Compound  Symmetry  System  Method  Result  experiment
CN2Ti2Zr  #107  -  r2SCAN  lattice constant a 3.110 Å; cell parameter along the c axis 13.32 Å  -
Cd2Hg2S3Se  R3m  -  PBE  lattice constant a 4.264 Å; cell parameter along the c axis 41.69 Å  -
Fe3Ge2  #187  aluminum substitutional on iron (next to 6 Fe and 5 Ge), with 11.1% aluminum  PBEsol  lattice constant a 3.960 Å; cell parameter along the c axis 4.862 Å; average distance from the impurity site to the 11 nearest atoms 2.500 Å; per-atom volume change ΔV/V_0 1.684 %  -
ordered Hf0.75Zr0.25N  #139  -  PBE  lattice constant a 4.557 Å; cell parameter along the c axis 9.107 Å  -
cubic BaSnO3  Pm-3m  -  PBE  lattice constant a 4.175 Å  a = 4.117 Å (cubic)
ordered GeS0.25Se0.75  #6  antimony substitutional on germanium (site 1 of 4), with 12.5% antimony  rev-vdW-DF2  lattice constant a 4.464 Å; lattice constant b 3.815 Å; cell parameter along the c axis 10.95 Å; average distance from the impurity site to the 3 nearest atoms 2.813 Å; per-atom volume change ΔV/V_0 1.553 %  -
Ag6AlBi  #25  -  PBE  lattice constant a 4.707 Å; lattice constant b 6.519 Å; cell parameter along the c axis 5.027 Å  -
ordered Ga0.8Al0.2P  #160  -  PBEsol  lattice constant a 3.851 Å; cell parameter along the c axis 47.15 Å; density ρ 3.791 g/cc; mean nearest-neighbour (NN) spacing 2.356 Å; minimum nearest-neighbour distance 2.354 Å  -
Al2Ni  #164  -  PBEsol  lattice constant a 2.781 Å; cell parameter along the c axis 6.053 Å; density ρ 4.614 g/cc; mean nearest-neighbour (NN) spacing 2.453 Å; minimum nearest-neighbour distance 2.453 Å  -
B1 yttrium(III) nitride  -  -  PBEsol  lattice constant a 4.855 Å; density ρ 5.973 g/cc; mean nearest-neighbour (NN) spacing 2.428 Å; minimum nearest-neighbour distance 2.428 Å  a = 4.877 Å (NaCl type, 296 K), density = 5.9 g/cm³ (cubic, theoretical (fully dense) density)
ordered LaAl1.5In0.5  #25  zinc substitutional on aluminum (next to 2 Al and 1 In), with 4.17% zinc  PBEsol  lattice constant a 3.830 Å; lattice constant b 4.686 Å; cell parameter along the c axis 8.137 Å; average distance from the impurity site to the 3 nearest atoms 2.679 Å; per-atom volume change ΔV/V_0 -0.052 %  -
ordered Ta0.5Nb0.5N  #187  -  LDA  lattice constant a 2.917 Å; cell parameter along the c axis 5.701 Å  -
ordered Sc0.5In0.5N  #59  -  LDA  lattice constant a 3.221 Å; lattice constant b 4.534 Å; cell parameter along the c axis 6.355 Å  -
Mg  Fm-3m  Li substituting for Mg, 1 in 27  r2SCAN  lattice constant a 4.474 Å; average distance from the impurity site to the 12 nearest atoms 3.150 Å; per-atom volume change ΔV/V_0 -0.621 %  -
Ge4SSe2Te  #160  arsenic substitutional on selenium (site 1 of 2), substitution level 1/8  PBE  lattice constant a 3.968 Å; cell parameter along the c axis 41.43 Å; average distance from the impurity site to the 3 nearest atoms 2.621 Å; per-atom volume change ΔV/V_0 -1.452 %  -
HfO8Si2Zr  #119  -  PBE  lattice constant a 6.666 Å; cell parameter along the c axis 6.030 Å; density ρ 5.625 g/cc; mean nearest-neighbour (NN) spacing 1.730 Å; mean bond length at the Si site for 4-fold coordination 1.648 Å  -